Calculated properties

clean (111) surface of iridium, surface Ir atom (bonded to 9 Ir, and to W of the adsorbate; 0.1 Å above the adsorbate-free surface's top heavy atom) beside the adsorbed product of the step WCl5 → WCl4* + Cl*, areal coverage of 0.98 per square nanometer; r²SCAN on r²SCAN+rVV10 geometries (remark: the product may have lower forms); Bader charge on Ir in the ground state: -0.29 e; Q$_{Bader}$ of Ir (final state, incl. core-hole charge): -0.43 e
single Ir interstitial in borosilicate glass containing four B per 15 Si atoms, charge state +3, ground-state site in each structural model, averaged over models; r2SCAN (remark: the glass is a bond-switching model); Bader effective charge of Ir, positive for electron loss: 1.46 e; M$_{tot}$: 0.0 μB